[HSE06@PBE] CdHgS2(100) in Pmn2_1, no. 31, thickness t = 12.7 Å: theoretical lowest direct bandgap = 1.915 eV
[LDA] GeSnO4 in Cmmm, no. 65: theoretical lowest direct bandgap = 0.660 eV